Simulation summary

Calculations on the (211) face of MgSc2Ge2 (P4/mbm, No. 127) with r2SCAN yield a surface energy per unit area of 1.28 J m-2. Calculations on the (10-11) surface of Ta5Al3C (P63/mcm) with r2SCAN yield a surface energy per unit area of 2.67 J m-2. Calculations on the (110) face of HgCs2AsBr6 (Fm-3m, No. 225) with r2SCAN+rVV10 yield a surface energy per unit area of 0.19 J m-2. Calculations on the (221) face of Ni3Co2Th (Cmmm, No. 65) with r2SCAN yield a surface energy per unit area of 2.05 J m-2. With r2SCAN+rVV10, we obtain for the (110) face of orthorhombic-I ZrO2 a surface energy per unit area of 1.83 J m-2. As measured, ZrO2 (phase not stated) has a mean surface energy of 0.6 J/m². Calculations on the (11-20) face of Ga2MgLi3 (P6_3/mmc, No. 194) with r2SCAN yield a surface energy per unit area of 0.74 J m-2. With r2SCAN, we obtain for the (31-1) face of Nd2C2S (C2/c, No. 15) a surface energy per unit area of 0.61 J m-2. With r2SCAN, we obtain for the (40-1) face of ScCu2Se3 (C2/m, No. 12) a surface energy per unit area of 0.34 J m-2. Calculations on the (10-14) face of dolomite-type BaTiB2O6 (R-3, No. 148) with r2SCAN yield a surface energy per unit area of 0.64 J m-2. Calculations on the (01-13) face of BiLa3Te2 (P-3m1, No. 164) with r2SCAN yield a surface energy per unit area of 0.63 J m-2. With r2SCAN, we obtain for the (001) face of chalcopyrite CdGeP2 a surface energy per unit area of 0.83 J m-2. With r2SCAN, we obtain for the (221) face of A15 Nb3Si a surface energy per unit area of 2.18 J m-2. With PBEsol, we obtain for the (121) face of NbCaO3 (Pnma, No. 62) a surface energy per unit area of 1.40 J m-2. Calculations on the (11-1) face of α-V2Zn2O7 with r2SCAN yield a surface energy per unit area of 0.55 J m-2. With r2SCAN+rVV10, we obtain for the (111) face of Sc2MgSe4 spinel a surface energy per unit area of 0.83 J m-2. With r2SCAN, we obtain for the (100) surface of Zn2SnGeP4 (I-4) a surface energy per unit area of 0.88 J m-2. Calculations on the (201) surface of HfO2 (P42/nmc) with r2SCAN yield a surface energy per unit area of 1.40 J m-2. Calculations on the (001) face of Pt2Ge3 (Pnma, No. 62) with r2SCAN yield a surface energy per unit area of 1.10 J m-2. With r2SCAN, we obtain for the (010) face of Ni5Mn3 (Cmmm, No. 65) a surface energy per unit area of 2.32 J m-2. With r2SCAN, we obtain for the (101) face of BaSiP2 (I-42d, No. 122) a surface energy per unit area of 0.74 J m-2. Calculations on the (01-12) face of TlBS2 (R-3c, No. 167) with r2SCAN+rVV10 yield a surface energy per unit area of 0.26 J m-2. Calculations on the (10-11) face of Sn2InTe3 (P-3m1, No. 164) with r2SCAN+rVV10 yield a surface energy per unit area of 0.37 J m-2. With r2SCAN+rVV10, we obtain for the (110) surface of SnSe3 (P21/m) (remark: perhaps lowered by a distortion) a surface energy per unit area of 0.33 J m-2. Calculations on the (105) surface of RbPb2Sn2 (I4/mmm) with r2SCAN+rVV10 yield a surface energy per unit area of 0.38 J m-2. With r2SCAN+rVV10, we obtain for the (0001) face of In2Pt2Sc (P-3m1, No. 164) a surface energy per unit area of 1.25 J m-2. Calculations on the (0001) face of Sn2NaAs2 (R-3m, No. 166) with r2SCAN+rVV10 yield a surface energy per unit area of 0.67 J m-2. With r2SCAN, we obtain for the (10-11) face of ordered GeTe0.75Se0.25 (R3m, No. 160) a surface energy per unit area of 0.21 J m-2. Calculations on the (101) face of Zn3Se2S (Cc, No. 9) with r2SCAN yield a surface energy per unit area of 0.46 J m-2. Calculations on the (001) face of CuYSi2 (Cmcm, No. 63) with r2SCAN yield a surface energy per unit area of 1.08 J m-2. With r2SCAN+rVV10, we obtain for the (0001) surface of SbSiTe3 (R-3) a surface energy per unit area of 0.14 J m-2. Calculations on the (11-20) face of Ga10MgO16 (R3m, No. 160) with r2SCAN yield a surface energy per unit area of 1.45 J m-2. Calculations on the (10-12) face of Ta2Hf (P6_3/mmc, No. 194) with r2SCAN yield a surface energy per unit area of 2.30 J m-2.